Within HSE06, Ta2Ir5RuGe4 in I4/mmm is found to have a D(E) averaged from about 0.4 eV below to about 0.4 eV above E<sub>F</sub> of 0.282 states/eV per atom.

Within PBEsol, MgAuSb in F-43m, No. 216 (-1% biaxial strain in the (001) plane) is found to have a frequency of the lowest Γ-point optical mode (negative values denote imaginary frequencies) of 125.7 cm-1.

Within PBEsol, Fe<sub>3</sub>Co<sub>3</sub>Pt<sub>2</sub> in Pmm2, No. 25 is found to have a formation energy of 0.00 eV atom⁻¹.

Within r2SCAN, Rb2NbBr2I4 in C2/m (+1.5% uniaxial strain along [100]) is found to have a longest Nb–neighbour distance in the first coordination sphere of 2.829 angstrom.

Within PBEsol+DMFT, ordered Hf<sub>0.8</sub>Zr<sub>0.2</sub>Mn in P4/mmm, No. 123 is found to have a largest paramagnetic-state d-shell local moment at long times of 1.698 μ_B, a largest instantaneous d-shell magnetic moment of 2.551 μ_B and a quasi-particle mass in units of the bare band mass of 2.347.

K<sub>4</sub>Au<sub>2</sub>PBi in Amm2, No. 38 (-2% uniaxial strain along [100]) was studied in r2SCAN (remark: doubtful), where its hole effective mass (harmonic mean over directions) equals 1.273 m_e.

Within RPA@r2SCAN, ilmenite CdSnO<sub>3</sub> is found to have a formation energy of -1.69 eV atom⁻¹.

Ni3AgPb2Bi in Cm was studied in BLYP, where its D(E) averaged from about 0.2 eV below to about 0.2 eV above E<sub>F</sub> equals 0.609 states/eV per atom.